crystal; case; method; remark; result
the reaction CH3CNC* → CH2CNC* + H* on Ru(0001); -; harmonic transition-state theory on r2SCAN+rVV10//rev-vdW-DF2; the same calculation in rev-vdW-DF2 missed its lab check on barriers; "log10 k_fwd (s⁻¹) at 200 °C 9.8; log10 k_fwd (s⁻¹) at 300 °C 10.3; log10 k_fwd (s⁻¹) at 400 °C 10.7; log10 of the reverse reaction rate per site in s⁻¹ at unit coverages and 300 °C 7.5"
[Ca(NO3)(H2O)6]⁺(aq); "distorted dodecahedral, singlet, ligand bound by 2 O; ligand, in any protonation state: nitrate"; ωB97M-V/SMD//B3LYP-D4 with no outer waters; -; "intrinsic atomic orbital (IAO) charge of the Ca atom 1.75 e; total IAO charge on coordinated NO3 -0.93 e; mean IAO charge of the aqua ligands 0.03 e; most positive IAO partial charge among the hydrogen atoms 0.427 e"
w-AlN:Sc with Sc at 16.7% of cation sites; (0001) film at -1% biaxial strain, one quasi-random Al40Sc8N48 cell, lowest unconstrained path found for polarization reversal in 48 formula units; r2SCAN meta-GGA; not checked against measurements; ferroelectric switching energy barrier 78.9 meV per formula unit
the gas-phase dissociative electron attachment e⁻ + WBr → W + Br⁻; -; PBE0-D3(BJ)//ωB97X-D3(BJ); "not checked against measurements; a ground state's spin is unsure"; thermodynamic energy threshold E_thr at 0 K 0.32 eV
α-cristobalite SiO2(101) with a single-silanol density of 4.9 nm⁻², after 4.9 nm⁻² of OH were swapped for Cl; reaction OH(surface) + 1/2 Cl2(g) → Cl(surface) + 1/2 O2(g) + 1/2 H2(g), 1.63 nm² cell; HSE06//r2SCAN+rVV10; not checked against measurements; ΔEr averaged over coverage from 0 to this value 1.83 eV
a shorted capacitor of polar (Pca21) HfO2 (001) between Pd(111) electrodes; 8 cation planes thick, fcc Pd strained to fit the film, abrupt single-domain model, polarization counted from cubic fluorite; r2SCAN+rVV10; not checked against measurements; "minimum principal strain of the electrode matched to the film (tensile positive) -5.3 %; highest eigenvalue of the in-plane strain tensor of the electrode matched to the film (tension positive) 5.0 %"
amorphous InGaZnO4 with a low mass density of 4.75 g cm⁻³; O atom (bonded to 1 In, 1 Ga and 1 Zn at 1.82 to 2.13 Å), defect-free, quenched sample 4; r2SCAN with semicore states; "such values missed their lab check; a learned potential made the glass"; ¹⁷O C_Q 5.37 MHz
B-doped wurtzite AlN with B on 16.7% of cation sites, confined to alternate (0001) planes; stress-free, Al40B8N48 cell; DFT (PBEsol); the same calculation in r2SCAN+rVV10 missed its lab check; electromechanical coupling coefficient k_t² 7.3 %
the reaction Ir(CH2CHCH2)(CO)2* → Ir(CH2CHCH2)(CO)* + CO* on Ir(111); -; harmonic transition-state theory on r2SCAN+rVV10//rev-vdW-DF2; the same calculation in rev-vdW-DF2 missed its lab check on barriers; "log10 k_fwd (s⁻¹) at 200 °C 10.3; log10 k_fwd (s⁻¹) at 300 °C 10.8; log10 k_fwd (s⁻¹) at 400 °C 11.1; log10 of the reverse reaction rate per site in s⁻¹ at unit coverages and 300 °C 7.2"
cubic boron nitride; C_B–O_N, charge 0, atom: O with 3 B at 1.51 Å, part of the defect; r2SCAN meta-GGA; -; O Bader charge q (ground state) -1.60 e
Br-terminated Si(111) with one Br per top-layer Si atom; etch step (*Si)3SiBr + Br(g) → (*Si)2SiBr2 + *Si• (Br• breaking the Si-Si back bond), 1.15 nm² cell; HSE06-D3(BJ)//r2SCAN+rVV10; "this method missed its lab check on barriers; a higher saddle may lie on the way; a lower path may exist; its electronic state is in doubt; semilocal DFT tends to lower or remove radicals' barriers; the saddle covers only part of the step; without the halogen atom's spin-orbit coupling"; transition-state energy relative to the separated reactants 2.17 eV
O vacancy near the SiO2/4H-SiC interface on the polar basal-plane faces; 3.5 Å into the amorphous SiO2 from interface 1, the Si face, (0001), of 4H-SiC against SiO2, total charge 0, reaction: Si-Si + H2 → Si-H + H-Si; HISS; "one path at one site in one model; not checked against measurements"; "EIS − E(site⁰) − E(H2, gas) 0.08 eV; energy at the top of the minimum-energy path relative to the unreacted neutral site and isolated H2 2.07 eV; energy of the final state with respect to the neutral site plus free H2 -1.30 eV"